Simulation summary

MoNbN (P4/nmm), neutral Mo-site vacancy (VMo), 24-atom supercell, referenced to the pure elements by HSE06 (remark: doubtful: it includes the strain energy of another functional's geometry) => E_f 3.9 eV